Computed values

O vacancy near the interface of orthorhombic HfO2(100) on amorphous Al2O3, site in the amorphous Al2O3 film, 0.1 Å off interface 2, bonds to 2 aluminum and 2 hafnium; TASK (remark: one site in one model; shallow levels aren't counted; a lower structure may be missing); thermodynamically stable charge state at EF = E_VBM of orthorhombic HfO2 2 e; thermodynamically stable charge state at EF = E_CBM of orthorhombic HfO2 -2 e
H interstitial near the o-HfO2(100)/a-SiO2 interface, depth 3.5 Å in o-HfO2 (from interface 1), 1 O neighbours at q = +1, 3 Hf neighbours at q = -1; TASK (remark: one site in one model; shallow levels aren't counted); thermodynamically stable charge state at EF = E_VBM of orthorhombic HfO2 1 e; thermodynamically stable charge state at EF = E_CBM of orthorhombic HfO2 -1 e